At the DFT (LDA) level, a ScTaO4(1 0 0) slab in I-4m2, no. 119 (5.9 Å thick film) shows an electron affinity χ of 4.5 eV.
At the HSEsol level, an InGaAl2N4(1 0 0) slab in I-4, no. 82 (9.1 Å thick film) shows an electron affinity χ of 4.2 eV.
According to DFT-PBEsol, the (1 0 0) surface plane of argutite (GeO2) (13.3 Å thick film) has an electron affinity χ of 6.5 eV.
According to revPBE+D3(BJ), a rock-salt NaF(0 0 1) slab in Fm-3m, no. 225 (11.6 Å thick film) has an electron affinity χ of 1.0 eV.
According to HSE03, a Ga3PAs2(1 0 0) slab in Imm2, no. 44 (5.9 Å thick film) has an electron affinity χ of 4.8 eV.
At the HSE06@PBE level, an ordered In0.5Al0.5N(1 0 0) slab in Pna2_1, no. 33 (8.6 Å thick film) shows an electron affinity χ of 4.0 eV.
At the DFT-PBEsol level, a NaCuSe(1 0 0) slab in P4/nmm, no. 129 (8.1 Å thick film) shows an electron affinity χ of 3.2 eV.
According to DFT-PBE, a 2D sheet of BiSb3S4Te2 (remark: doubtful) has an electron affinity χ of 4.9 eV.
According to DFT-r2SCAN, a 2D sheet of rhombohedral Bi2Se3 (1-layer-thick film) has an electron affinity χ of 4.9 eV.
According to DFT (LDA), the (110) surface of GeSiO4 in I41md (6.5 Å film) has an electron affinity χ of 5.9 eV.
At the SCAN level, a slab model of the (110) surface of HgTe (~12 Å thick) shows an electron affinity χ of 4.5 eV.
At the DFT-PBE level, an InGaNAs(11-20) slab in P3m1, no. 156 (7.4 Å thick film) shows an electron affinity χ of 4.4 eV.